DFT results

tetragonal Hg3BeSe4 in I-42m, temperature: 300 | HSE | lattice thermal conductivity in its best direction at 300 K by the Boltzmann equation in HSE06 1.06 W/(m K) | mean lattice thermal conductivity with one isotope of each element at 300 K by the Boltzmann equation in HSE06 1.03 W/(m K) | share of the heat-carrying phonons' scattering that is by four-phonon collisions at 300 K by the Boltzmann equation in HSE06 32.2 % | free path beyond which half of the heat is carried at 300 K by the Boltzmann equation in HSE06 106.4 nm | lattice thermal conductivity along a at 300 K by the Boltzmann equation in HSE06 1.06 W/(m K) | lattice thermal conductivity along b at 300 K by the Boltzmann equation in HSE06 1.06 W/(m K)
orthorhombic Ga2AlN3 in Cmc2_1, temperature: 300 | HSE | lattice thermal conductivity in its best direction at 300 K by the Boltzmann equation in HSE06 125.81 W/(m K) | mean lattice thermal conductivity with one isotope of each element at 300 K by the Boltzmann equation in HSE06 127.87 W/(m K) | share of the heat-carrying phonons' scattering that is by four-phonon collisions at 300 K by the Boltzmann equation in HSE06 2.5 % | free path beyond which half of the heat is carried at 300 K by the Boltzmann equation in HSE06 663.4 nm | lattice thermal conductivity along a at 300 K by the Boltzmann equation in HSE06 114.99 W/(m K) | lattice thermal conductivity along b at 300 K by the Boltzmann equation in HSE06 121.13 W/(m K)
BeSnAsP in Cc | HSE | lattice thermal conductivity in its best direction at 300 K by the Boltzmann equation in HSE06 32.32 W/(m K)
BiMn2O6 in P-31m, temperature: 300 | HSE (remark: without scattering by spins) | lattice thermal conductivity in its best direction at 300 K by the Boltzmann equation in HSE06 8.60 W/(m K) | mean lattice thermal conductivity with one isotope of each element at 300 K by the Boltzmann equation in HSE06 7.65 W/(m K) | lattice thermal conductivity along a at 300 K by the Boltzmann equation in HSE06 8.60 W/(m K) | lattice thermal conductivity along b at 300 K by the Boltzmann equation in HSE06 8.60 W/(m K) | lattice thermal conductivity along c at 300 K by the Boltzmann equation in HSE06 5.72 W/(m K)
CaSnO3 in R-3 | HSE | lattice thermal conductivity in its best direction at 300 K by the Boltzmann equation in HSE06 13.35 W/(m K)
La2BeO4 in Pnma | HSE | lattice thermal conductivity in its best direction at 300 K by the Boltzmann equation in HSE06 5.66 W/(m K)
monoclinic magnesium wolframate | HSE | lattice thermal conductivity in its best direction at 300 K by the Boltzmann equation in HSE06 9.00 W/(m K)
trigonal InSiO3 in P-31m | HSE | lattice thermal conductivity in its best direction at 300 K by the Boltzmann equation in HSE06 30.08 W/(m K)